MACE-MPA-0 (machine-learned potential) gives AuCd2SnBi (space group P3m1) an elastic constant C44 of 18.38 GPa, a Poisson's ratio (Hill average) of 0.424, a longitudinal speed of sound in a polycrystal of 2.395 km/s, a transverse speed of sound in a polycrystal of 0.869 km/s and an elastic Debye temperature of 97.42 K.